Sn on Si's site next to a vacancy of O in α-quartz SiO2 (P3221) (charge -1, spin 1/2, about C1 symmetry, nucleus: Si with 3 O at 1.63 to 1.64 Å, 2.7 Å from the atom with the most spin) was studied in r²SCAN on HSE06 geometries (remark: the isotropic part lacks core polarization), where its ²⁹Si isotropic hyperfine coupling constant equals -836 MHz and its b(²⁹Si) (A∥ = a + 2b) equals -31.8 MHz. Within r²SCAN on HSE06 geometries, N_C–P_C in 4H-SiC (4H polytype, charge +1, spin 1/2, on the hexagonal site of C and the hexagonal site of C, about C1 symmetry, nucleus: Si with 3 C at 1.86 to 1.87 Å and 1 N at 1.88 Å, 3.14 Å from the atom with the most spin) (remark: sensitive to the k-mesh; rough, as it's sensitive to the k-mesh; the isotropic part lacks core polarization) is found to have a ²⁹Si isotropic hyperfine coupling constant of -24.0 MHz and a b(²⁹Si) (A∥ = a + 2b) of -2.40 MHz. Ru_i in diamond cubic Si (No. 227) (charge 0, spin 1, about Td symmetry, nucleus: Si with 4 Si at 2.35 to 2.36 Å, 4.73 Å from the atom with the most spin, mean of 4 alike) was studied in DD-PBE0 on HSE06 geometries (remark: the isotropic part lacks core polarization), where its ²⁹Si isotropic hyperfine coupling constant equals 1.02 MHz and its b(²⁹Si) (A∥ = a + 2b) equals -0.12 MHz. Within PBEsol on HSE06 geometries, B_i in zinc blende Si0.5Ge0.5 (No. 216) (an ordered alloy, charge 0, spin 1/2, about Cs symmetry, nucleus: Si with 4 Ge at 2.37 to 2.40 Å, 5.5 Å from the atom with the most spin, mean of 2 alike) (remark: this charge is never the stable one; the isotropic part lacks core polarization) is found to have a ²⁹Si isotropic hyperfine coupling constant of -23.4 MHz and a b(²⁹Si) (A∥ = a + 2b) of -1.18 MHz.